Simulation summary

MgCdGe2P4 (I-4) was studied in LDA, where its directionally averaged hole effective mass (harmonic mean) equals 0.248 mₑ.

Within PBEsol, L12-ordered CuAu3 is found to have a ΔH_f of -0.02 eV/atom. Experimentally, CuAu3 (phase not stated) has a formation enthalpy of -16.1 kJ/mol (298 K).